| formula | case | method | remark | result |
|---|---|---|---|---|
| the reaction CH3CH2NHCH3* → CH3CHNHCH3* + H* on Ir(111) | - | rev-vdW-DF2 | - | C-H distance in the transition state (breaking bond) 1.45 Å; magnitude of the transition state's imaginary frequency (rigid slab) 772 cm-1; net Bader charge on the adsorbate in the transition state 0.22 e; zero-point correction to the forward barrier -0.15 eV |
| CHCHCH$_{2}$O + O → CCHCH$_{2}$O + OH reaction with all species adsorbed on Co(0001) | - | rev-vdW-DF2 | - | C-H distance in the transition state (breaking bond) 1.43 Å; H-O distance in the transition state (forming bond) 1.29 Å; magnitude of the transition state's imaginary frequency (rigid slab) 1535 cm-1; net Bader charge on the adsorbate in the transition state -1.77 e; zero-point correction to the forward barrier -0.12 eV |
| *CH$_{3}$NCH$_{2}$CH$_{2}$N → *CH$_{2}$NCH$_{2}$CH$_{2}$N + *H on the Al/Ni-terminated NiAl(110) facet | - | rev-vdW-DF2 | - | C-H distance in the transition state (breaking bond) 1.79 Å; magnitude of the transition state's imaginary frequency (rigid slab) 546 cm-1; net Bader charge on the adsorbate in the transition state -1.76 e; zero-point correction to the forward barrier -0.17 eV |
| reaction Mo(C6H6)* → Mo(cyclo[CCHCHCHCHCH])* + H* on Si-terminated hexagonal MoSi2(10-11) | - | rev-vdW-DF2 | - | C-H distance in the transition state (breaking bond) 1.92 Å; magnitude of the transition state's imaginary frequency (rigid slab) 939 cm-1; net Bader charge on the adsorbate in the transition state -0.24 e; zero-point correction to the forward barrier -0.22 eV |
| reaction Mo(C6H6)2* → Mo(cyclo[CCHCHCHCHCH])(C6H6)* + H* on Mo(110) precovered with 4.6 H per nm² | surface cell area 1.75 nm² | rev-vdW-DF2 | - | C-H distance in the transition state (breaking bond) 1.63 Å; magnitude of the transition state's imaginary frequency (rigid slab) 1008 cm-1; net Bader charge on the adsorbate in the transition state -0.95 e; zero-point correction to the forward barrier -0.17 eV |
| the reaction CH3CH2CH2* → CH3CH2CH* + H* on Pt(111) | - | rev-vdW-DF2 | - | C-H distance in the transition state (breaking bond) 1.50 Å; magnitude of the transition state's imaginary frequency (rigid slab) 692 cm-1; net Bader charge on the adsorbate in the transition state 0.10 e; zero-point correction to the forward barrier -0.12 eV |
| reaction Ni(iPr-dad)2* → Ni(CH3CH(CH3)NCHCHNC(CH3)CH3)(iPr-dad)* + H* on Ni/Si-terminated NiSi(111) | iPr-dad: 1,4-diisopropyl-1,4-diazabutadiene | rev-vdW-DF2 | - | C-H distance in the transition state (breaking bond) 1.48 Å; magnitude of the transition state's imaginary frequency (rigid slab) 654 cm-1; net Bader charge on the adsorbate in the transition state -0.54 e; zero-point correction to the forward barrier -0.18 eV |
| H loss from C$_{2}$H$_{5}$* to give C$_{2}$H$_{4}$* and H* on the Al-terminated (001) facet of θ-CuAl$_{2}$ already covered by 10.9 N adatoms per nm² | surface cell area 1.46 nm² | rev-vdW-DF2 | the surface itself rearranges; may include a further rebuilding of the surface | C-H distance in the transition state (breaking bond) 1.91 Å; magnitude of the transition state's imaginary frequency (rigid slab) 294 cm-1; net Bader charge on the adsorbate in the transition state -0.78 e; zero-point correction to the forward barrier -0.13 eV |